Within r2SCAN on HSE06 geometries, Be on Si's site in diamond cubic Si (Fd-3m) (charge -1, spin 1/2, about C3v symmetry, nucleus: Si with 4 Si at 2.36 to 2.38 Å, 5.77 Å from the atom with the most spin, mean of 3 alike) (remark: probably depends on the cell's size) is found to have an atomic spin population (Voronoi partitioning) of 0.030 electrons.